Computed values

r²SCAN+rVV10 gives the (100) surface of Bi2Se3 (P21/m) (ending in Se over BiSe) a surface energy of 0.23 J/m2.
r²SCAN+rVV10 gives the (100) surface of C14H14Cl2N4Zn (P21) (ending in H (out of CH2) over H (out of NH), H, half a plane of C, C, N (out of NH), Cl, CH (out of CH2) and CH3) a calculated gap at face of 4.45 eV.